{"compound": "amorphous indium zinc oxide with an atomic In:Zn ratio of 1:5", "system": "In atom (bonded to 6 O; 3.20 Å from the defect) at interstitial H (charge +1; as a hydroxyl; nearest metals Zn at 2.3 Å, Zn at 2.4 Å, Zn at 2.5 Å, Zn at 2.6 Å and Zn at 3.1 Å)", "method": "DFT (r2SCAN)", "remark": "such values missed their lab check, which had only other elements; a learned potential made the glass", "¹¹⁵In quadrupolar coupling constant C_Q [MHz]": -242, "quadrupolar asymmetry": 0.07}